Calculated properties

Zr2Au (I4/mmm), (100) surface, 8.3 Å film / r2SCAN+rVV10 (remark: doubtful: it includes the strain energy of another functional's geometry) / surface energy γ 2.1 J/m²
CoAg2Cu intermetallic (#40), (100) surface plane, t_film = 4.3 Å / SevenNet-l3i5 (machine-learned potential) / surface energy γ 1.0 J/m²
α-iron, (111) surface plane, t_film = 4.0 Å / DFT (LDA) (remark: doubtful: it includes the strain energy of another functional's geometry) / surface energy γ 3.4 J/m² [experiment: Fe (α (bcc), Im-3m): mean surface energy = 2.2 J/m²]
Ga3ScAl2N6 (P31m), (10-10) surface, 4.8 Å film / DFT-PBEsol / surface energy γ 2.1 J/m²
tetragonal silver indium diselenide, (110) surface plane, t_film = 8.8 Å / DFT-PBE / surface energy γ 0.3 J/m²
CoCuSn2 intermetallic (#164), (10-10) surface plane, t_film = 3.4 Å / PET-OMat-S (machine-learned potential) / surface energy γ 1.0 J/m²
ZrSiSe (P4/nmm), (100) surface, 3.6 Å film / PET-OMAD-S (machine-learned potential) / surface energy γ 1.2 J/m²
lanthanum iridium phosphide LaIrP (#109), (110) surface plane, t_film = 4.4 Å / r2SCAN+D3(BJ)-ATM (remark: doubtful: it includes the strain energy of another functional's geometry) / surface energy γ 1.3 J/m²
MgHf2N3I (P4/mmm), (110) surface, 11.2 Å film / DFT-PBE / surface energy γ 0.5 J/m²
Al2O3 (R-3), (11-20) surface, 9.7 Å film / DFT-PBE / surface energy γ 1.6 J/m² [experiment: Al2O3 (phase not stated): mean surface energy = 0.905 J/m² (face)]
ordered In0.25Ga0.75P (#8), (010) surface plane, t_film = 9.8 Å / DFT-PBEsol / surface energy γ 0.8 J/m²
ordered PbS0.75Se0.25 (#166), (10-10) surface plane, t_film = 6.2 Å / DFT-PBE / surface energy γ 0.4 J/m²
strontium hafnium tin oxide Sr2HfSnO6 (#87), (100) surface plane, t_film = 5.7 Å / MACE-MPA-0+D3(BJ) (machine-learned potential) / surface energy γ 1.4 J/m²
iron nickel phosphide Fe3NiP2 (#31), (100) surface plane, t_film = 3.5 Å / PET-OMat-S (machine-learned potential) / surface energy γ 1.8 J/m²
wurtzite-derived magnesium germanium nitride, (100) surface plane, t_film = 11.0 Å / DFT (LDA) (remark: doubtful: it includes the strain energy of another functional's geometry) / surface energy γ 2.0 J/m²
CdZrCSe (#156), (11-20) surface plane, t_film = 6.0 Å / DFT-r2SCAN (remark: doubtful: it includes the strain energy of another functional's geometry) / surface energy γ 0.5 J/m²
CdHgZnTe3 (Imm2), (010) surface, 4.5 Å film / WC (remark: doubtful: it includes the strain energy of another functional's geometry) / surface energy γ 0.2 J/m²
ordered Ga0.75Al0.25As (#8), (010) surface plane, t_film = 5.9 Å / MACE-MPA-0 (machine-learned potential) / surface energy γ 0.5 J/m²
NiAgAl2 intermetallic (#160), (11-20) surface plane, t_film = 8.6 Å / DFT-r2SCAN (remark: doubtful: it includes the strain energy of another functional's geometry) / surface energy γ 1.2 J/m²
Ta6Mo intermetallic (#12), (001) surface plane, t_film = 21.7 Å / DFT-r2SCAN (remark: doubtful: it includes the strain energy of another functional's geometry) / surface energy γ 3.0 J/m²
pyrite-type ZnSe2 (Pa-3), (110) surface, 4.5 Å film / PET-OMat-S (machine-learned potential) / surface energy γ 0.2 J/m²
Ti4AgCu (P4/mmm), (110) surface, 8.2 Å film / r2SCAN+rVV10 (remark: doubtful: it includes the strain energy of another functional's geometry) / surface energy γ 2.3 J/m²
Al2PAs (P3m1), (11-20) surface, 4.0 Å film / DFT (LDA) (remark: doubtful: it includes the strain energy of another functional's geometry) / surface energy γ 0.8 J/m²
titanium vanadium oxide TiVO4 (#113), (100) surface plane, t_film = 9.1 Å / DFT-PBEsol / surface energy γ 0.7 J/m²